DFT results

Calculations on the (0001) surface plane of InZr2N MAX phase (slab: large) with BEEF-vdW, on RPBE's structures yield a CO adsorption energy (BEEF-vdW) of -2.74 eV.
With r2SCANh, we obtain for SnTi7Zn16O32 [C2/m, #12] a V/N of 11 Å^3/atom.
Calculations on Sn3Se4 [Pbam, #55] with r²SCAN yield a shear modulus G of 11 GPa and a modulus of elasticity of 26 GPa.
With r²SCAN, we obtain for a He interstitial defect in Ru12La2P7 [P-6, #174] a ΔM_tot of the cell on adding one He atom of 0.00 μ_B.
With HSE06, we obtain for Al2GeTe [I-42d] a formation energy from the elements of -0.3 eV/atom.
In the lab, Mg2VO4 (spinel, Fd-3m) shows a density of 3.66 g/cm³ (X-ray density). Calculations on Mg2VO4 [I4/mmm] with r2SCAN+U yield a calculated density of 3.63 g/cm3 and an energy relative to competing phases of 372 meV per atom.
Calculations on Sr3TeO4I2 [Amm2, #38] with r²SCAN yield a calculated E_g of 3.6 eV.
Calculations on BeZrB [P6_3/mmc, #194] with r²SCAN yield a bulk modulus B_0 of 177 GPa.
With r²SCAN, we obtain for Cu5CoSc6 [Immm, #71] a bulk modulus B_0 of 95 GPa.
With r2SCAN, against HSE06's band edges, we obtain for a C interstitial defect in SnGa4O8 [C2/m, #12] a position of the defect's donor level below E_CBM of 1.00 eV, an acceptor level above the VBM of 3.61 eV and a depth of the defect's deepest level from the nearer band edge of 1.91 eV.
With HSE06 with spin-orbit coupling, we obtain for Sr2LaBiO6 [P21/c] a minimum direct gap minus fundamental gap from HSE06 with spin-orbit coupling of 0.42 eV and a SOC-induced band gap narrowing (HSE06) of 0.00 eV.
Calculations on the (100) surface plane of Zr3P [P4_2/n, #86] with r²SCAN yield a work function of 3.3 eV.
With DD-r2SCANH with spin-orbit coupling, we obtain for HfCa6O8 [Fm-3m, #225] a minimum direct energy gap less the fundamental gap with the dielectric-dependent hybrid DD-r²SCANH of 0.00 eV.
Calculations on the (110) surface plane of Y3O4Br [Cmcm, #63] with r²SCAN yield a surface formation energy of 0.9 J/m^2.
Calculations on a neutral W monovacancy in inverse trirutile WCr2O6 (under tungsten-rich conditions) with r2SCAN+U yield a formation energy E_f of 11.5 eV.
With HSE06, we obtain for ZnBe3Se4 [I-42m] a calculated E_g of 3.5 eV.